Calculated properties

Q: What does LDA give for a neutral F interstitial in Rb2CdSnTe4 (I-42m) (32-atom cell, from the pure elements) (remark: doubtful: it includes the strain energy of another functional's geometry)?
A: The defect formation energy is -2.3 eV.

Task: estimate the PET-OMat-S (machine-learned potential) result for a neutral gold-on-silver antisite defect (Au_Ag) in SrAu₂AgZn₂ (#164) (36-atom host supercell, chemical potentials taken from the elemental phases).
Answer: defect formation energy -0.2 eV

Q: What does AM05 give for a neutral germanium vacancy (V_Ge) (next to 1 C) in Sn₂Ge₃C (#8) (30-atom host supercell, chemical potentials taken from the elemental phases) (remark: doubtful: it includes the strain energy of another functional's geometry)?
A: The defect formation energy is 0.4 eV.

Task: estimate the MACE-MPA-0 (machine-learned potential) result for a neutral yttrium-on-niobium antisite defect (Y_Nb) in Y₂Nb₂C₃ (#2) (35-atom host supercell, chemical potentials taken from the elemental phases).
Answer: defect formation energy 1.0 eV

Q: What does GGA-PBEsol give for a neutral Al vacancy in Ti2WAl (P4/mmm) (32-atom cell, from the pure elements)?
A: The defect formation energy is 3.1 eV.

Task: estimate the PET-OMat-S (machine-learned potential) result for a neutral selenium vacancy (V_Se) (next to 3 Cd and 1 Mg) in Mg₃Cd₄S₄Se₃ (#1) (28-atom host supercell, chemical potentials taken from the elemental phases).
Answer: defect formation energy 2.9 eV

Q: What does HSE06 give for a neutral chlorine-on-nitrogen antisite defect (Cl_N) in calcium nitride chloride (#194) (32-atom host supercell, chemical potentials taken from the elemental phases) (remark: doubtful: it includes the strain energy of another functional's geometry)?
A: The defect formation energy is 2.0 eV.

Task: estimate the GGA-PBEsol result for a neutral molybdenum vacancy (Vac_Mo) in V₂MoRu₃ (#123) (24-atom host supercell, chemical potentials taken from the elemental phases).
Answer: defect formation energy 2.3 eV